Simulation summary

Compound	Space group	System	Method	Remark	Density of states N(E) averaged over approximately EF ± 0.2 eV [states/eV per atom]
CuGaAl	P4/nmm	-	r²SCAN	-	0.264
MgNiP	P4/nmm	(100) surface, 11.3 Å film	LDA	-	0.584
Mg2Au3Ag3	Immm	(100) surface, 9.6 Å film	r2SCAN+D4	doubtful	0.320
Pt4Cu3Al	C2/m	(100) surface, 9.9 Å film	PBEsol	-	0.365